Calculated properties

## the reaction HCOOH* → HCOO* + H* on Mo(110) precovered with 2.9 (CH3)3CN per nm², 1.75 nm² cell
rev-vdW-DF2 results
remark: this method missed its lab check on clean surfaces' barriers; any barrier to entering the layer is left out
TS energy vs. gas-phase reactant: -0.88 eV

## SiH2I2* → SiHI2* + H* on Cl-precovered, Si-terminated tetragonal MoSi2(112) (8.1 Cl/nm²), 1.24 nm² cell
r2SCAN+rVV10//rev-vdW-DF2 results
remark: the same calculation in rev-vdW-DF2 missed its lab check on clean surfaces' barriers; the layer has a lower arrangement that the search missed; the surface itself rearranges; the layer rearranges into a higher form than its reference, and a lower one may exist; may include a further rebuilding of the surface
TS energy vs. gas-phase reactant: 1.90 eV

## the reaction RhCp(CO)2* → RhCp(CO)* + CO* on Rh(100)
rev-vdW-DF2 results
remark: this method missed its lab check
TS energy vs. gas-phase reactant: -3.98 eV

## reaction Ir(cod)(Cp)* → Ir(Cp)* + cod* on Ir(211) precovered with 7.7 NH per nm², 1.82 nm² cell, cod: 1,5-cyclooctadiene
rev-vdW-DF2 results
remark: this method missed its lab check on clean surfaces' barriers; DFT didn't follow the whole path
TS energy vs. gas-phase reactant: 1.39 eV

## the reaction Al(CH3)2Cl* → Al(CH3)2* + Cl* on Al/Rh-terminated RhAl(110) precovered with 5.9 Cl per nm², 1.01 nm² cell
RPBE//rev-vdW-DF2 results
remark: only an estimate, as no saddle converged
TS energy vs. gas-phase reactant: 1.36 eV
difference in gas-referenced transition-state energy between the covered and clean surfaces (covered − clean): 1.77 eV

## reaction Al(N(CH3)2)3* → Al(N(CH3)2)2* + N(CH3)2* on Al-terminated RuAl(100) precovered with 1.9 tmm per nm², 1.61 nm² cell, tmm: trimethylenemethane
RPBE//rev-vdW-DF2 results
TS energy vs. gas-phase reactant: 0.87 eV
difference in gas-referenced transition-state energy between the covered and clean surfaces (covered − clean): 1.38 eV

## reaction (CH3)2NNH2* → N(CH3)2* + NH2* on Ru(0001) precovered with 1.3 hfac per nm², 1.59 nm² cell, hfac: hexafluoroacetylacetonate
rev-vdW-DF2 results
remark: this method missed its lab check on clean surfaces' barriers; any barrier to entering the layer is left out
TS energy vs. gas-phase reactant: -1.91 eV

## the reaction Ni(tmeda)Cl2* → NiCl2* + tmeda* on Ni/Si-terminated NiSi(111) precovered with 3.9 I per nm², 1.54 nm² cell, tmeda: tetramethylethylenediamine
rev-vdW-DF2 results
remark: this method missed its lab check on clean surfaces' barriers; the path may rise further; any barrier to entering the layer is left out; only an estimate, as no saddle converged
TS energy vs. gas-phase reactant: -1.27 eV

## bond scission in AlI3* forming AlI2* + I* on Al-terminated θ-CuAl2(001) after preadsorption of 8.2 Cl atoms nm⁻², 1.46 nm² cell
rev-vdW-DF2 results
remark: this method missed its lab check on clean surfaces' barriers; the surface itself rearranges; the layer rearranges into a higher form than its reference, and a lower one may exist; any barrier to entering the layer is left out
TS energy vs. gas-phase reactant: -0.11 eV

## reaction Ti(N(CH3)2)2Cl2* → Ti(N(CH3)2)Cl2* + N(CH3)2* on Al-terminated γ-TiAl(110) precovered with 7.3 Cl per nm², 1.37 nm² cell
rev-vdW-DF2 results
remark: this method missed its lab check on clean surfaces' barriers; the layer has a lower arrangement that the search missed; the surface itself rearranges; counts from the reactant's rearranged layer; the top may be too high, as its layer is in a higher form than the reactant's; the search may have missed a lower arrangement of the layer; may include a further rebuilding of the surface; the layer is metastable; any barrier to entering the layer is left out
TS energy vs. gas-phase reactant: -0.07 eV

## Si3H8(ads) → SiH3SiH2(ads) + SiH3(ads) on Mo3Si(110) (Si termination, F precoverage 14.8 nm⁻²), 1.35 nm² cell
RPBE//rev-vdW-DF2 results
remark: the layer has a lower arrangement that the search missed; the surface itself rearranges; counts from the reactant's rearranged layer; the top may be too high, as its layer is in a higher form than the reactant's; may include a further rebuilding of the surface; the barrier may be too low, as DFT didn't follow the whole path; an earlier saddle may be higher
TS energy vs. gas-phase reactant: 4.69 eV

## SiH2I2(ads) → SiH2I(ads) + I(ads) on Si-terminated tetragonal WSi2(112), CO-precovered at 9.6 nm⁻², 1.24 nm² cell
RPBE//rev-vdW-DF2 results
remark: the layer has a lower arrangement that the search missed; the barrier may be too high, as the path starts above the reactants' lowest state; the surface itself rearranges; counts from the reactant's rearranged layer; the top may be too high, as its layer is in a higher form than the reactant's; the search may have missed a lower arrangement of the layer; may include a further rebuilding of the surface; the layer is metastable; only an estimate, as no saddle converged
TS energy vs. gas-phase reactant: 1.97 eV

## reaction Al(C2H5)3* → Al(C2H5)2* + C2H5* on Al/Ni-terminated NiAl(110) precovered with 3.0 (EtCp) per nm², 1.64 nm² cell
RPBE//rev-vdW-DF2 results
TS energy vs. gas-phase reactant: 1.49 eV

## reaction Co(EtCp)2* → Co(EtCp)* + (EtCp)* on Si-terminated CoSi2(111) precovered with 8.1 H per nm², 1.49 nm² cell
optB88-vdW//rev-vdW-DF2 results
remark: the same calculation in rev-vdW-DF2 missed its lab check on clean surfaces' barriers; the layer has a lower arrangement that the search missed; any barrier to entering the layer is left out; the saddle is mainly another motion than the bond's breaking
TS energy vs. gas-phase reactant: -0.15 eV

## the reaction MoOCl3* → MoOCl2* + Cl* on Si-terminated Mo5Si3(110)
rev-vdW-DF2 results
remark: this method missed its lab check; the barrier may be too low, as DFT didn't follow the whole path
TS energy vs. gas-phase reactant: -3.25 eV

## the reaction SiHCl3* → SiCl3* + H* on Si-terminated MnP-type RhSi(011) (axes b < a < c) precovered with 3.8 CH2CHCH2 per nm², 1.58 nm² cell
RPBE//rev-vdW-DF2 results
remark: the layer has a lower arrangement that the search missed; the layer rearranges into a higher form than its reference, and a lower one may exist; any barrier to entering the layer is left out; further bonds break past the saddle
TS energy vs. gas-phase reactant: 0.51 eV

## the reaction Ni(CH2CHCH2)2* → Ni(CH2CHCH2)(CH2CCH2)* + H* on Ni-terminated δ-Ni2Si(100) (axes b < a < c) precovered with 8.6 SiCl per nm², 1.05 nm² cell
RPBE//rev-vdW-DF2 results
remark: the layer has a lower arrangement that the search missed; the surface itself rearranges; the layer rearranges into a higher form than its reference, and a lower one may exist; the barrier may be too low, as DFT didn't follow the whole path
TS energy vs. gas-phase reactant: 6.42 eV

## Cl elimination from adsorbed TaCl5 to adsorbed TaCl4 on Al-terminated Al3Ta(110) already carrying 7.2 Cl/nm², 1.4 nm² cell
r2SCAN+rVV10//rev-vdW-DF2 results
remark: the same calculation in rev-vdW-DF2 missed its lab check on clean surfaces' barriers; the barrier may be far too high, as the path may not begin at the reactant's lowest pose; the surface itself rearranges; counts from the reactant's rearranged layer; may include a further rebuilding of the surface; DFT didn't follow the whole path
TS energy vs. gas-phase reactant: 0.58 eV

## the reaction SiH3N(CH3)2* → SiH2N(CH3)2* + H* on Co/Si-terminated CoSi(100) precovered with 3.2 Me-amd per nm², 1.56 nm² cell, Me-amd: N,N'-dimethylacetamidinate
rev-vdW-DF2 results
remark: this method missed its lab check on clean surfaces' barriers; the layer has a lower arrangement that the search missed; any barrier to entering the layer is left out
TS energy vs. gas-phase reactant: -0.32 eV

## splitting of surface-bound TiBr4 into surface-bound TiBr3 and one bromine adatom on the Si termination of C54-TiSi2(111) precovered with CH3 at an areal density of 8.8 nm⁻², 1.36 nm² cell
RPBE//rev-vdW-DF2 results
remark: the surface itself rearranges; the layer rearranges into a higher form than its reference, and a lower one may exist; may include a further rebuilding of the surface
TS energy vs. gas-phase reactant: 2.49 eV